When a neutral missing C atom (next to 3 Hf and 3 Zr) in C3 Hf2 N1 Zr2 (R-3m) (supercell size: 32 atoms) is calculated with AM05, the density of electronic states g(E) within roughly 0.4 eV on either side of the Fermi level is 0.212 states/eV per atom. We ran PBE+D3 on B replacing C (site 1 of 2) in C3 Ge1 Pb4 (P-4m2) (16.7% B doping) (remark: doubtful: the average over energy may be far from the value at the Fermi level itself, and can even change the other way) and found that its density of electronic states g(E) within roughly 0.4 eV on either side of the Fermi level is 0.168 states/eV per atom. We ran DFT-PBEsol on an isolated sheet of Se3 Te1 Ti1 W1 and found that its density of electronic states g(E) within roughly 0.4 eV on either side of the Fermi level is 0.592 states/eV per atom and its alloy formation energy referenced to the corresponding WTiTe4 and WTiSe4 sheets is -4.110 meV/atom. We ran DFT-PBE on a neutral missing N atom (next to 3 Cr and 3 Mo) in Cr1 Mo2 N4 W1 (P-3m1) (supercell size: 32 atoms) and found that its density of electronic states g(E) within roughly 0.4 eV on either side of the Fermi level is 0.491 states/eV per atom. We ran SCAN on Pd2As (P-62m) and found that its density of electronic states g(E) within roughly 0.4 eV on either side of the Fermi level is 0.496 states/eV per atom. We ran DFT (r2SCAN) on a neutral native P interstitial in Nb1 P1 S1 (Immm) (supercell size: 30 atoms) and found that its density of electronic states g(E) within roughly 0.4 eV on either side of the Fermi level is 0.405 states/eV per atom. We ran DFT (r2SCAN) on a neutral Rh antisite on the As site in antifluorite Rh2As (supercell size: 24 atoms) and found that its density of electronic states g(E) within roughly 0.4 eV on either side of the Fermi level is 0.597 states/eV per atom. We ran DFT (r2SCAN) on Co1 Ni2 Pt1 Si4 (Pm) and found that its density of electronic states g(E) within roughly 0.4 eV on either side of the Fermi level is 0.275 states/eV per atom. When Ga1 In2 Sb3 (P3m1) (+2% biaxial epitaxial strain on (0001), i.e. {111} referred to the cubic parent cell) is calculated with DFT (LDA) (remark: doubtful), the density of electronic states g(E) within roughly 0.4 eV on either side of the Fermi level is 0.070 states/eV per atom. When Nb3 O2 S2 (Pm) is calculated with rSCAN, the density of electronic states g(E) within roughly 0.4 eV on either side of the Fermi level is 0.383 states/eV per atom. When Te substituting for P (site 1 of 3) in Ca2Cu6P5 (I4/mmm) (10% Te) is calculated with AM05, the density of electronic states g(E) within roughly 0.4 eV on either side of the Fermi level is 0.311 states/eV per atom. We ran DFT (LDA) on Al3 Cu1 Pt1 (P3m1) and found that its density of electronic states g(E) within roughly 0.4 eV on either side of the Fermi level is 0.211 states/eV per atom. When a neutral missing C atom (site 2 of 2) in C3 Ta2 Ti1 (Immm) (supercell size: 30 atoms) is calculated with vdW-DF, the density of electronic states g(E) within roughly 0.4 eV on either side of the Fermi level is 0.310 states/eV per atom. We ran DFT-PBE on Zn substituting for Al (site 2 of 3) in ReAl6 (Cmcm) (1 in 24) and found that its density of electronic states g(E) within roughly 0.4 eV on either side of the Fermi level is 0.260 states/eV per atom. We ran DFT-PBEsol on A15 V3Ge (Pm-3n) (remark: doubtful) and found that its density of electronic states g(E) within roughly 0.4 eV on either side of the Fermi level is 1.144 states/eV per atom. We ran DFT-PBEsol on L12 AuAg3 (Pm-3m) and found that its density of electronic states g(E) within roughly 0.4 eV on either side of the Fermi level is 0.267 states/eV per atom.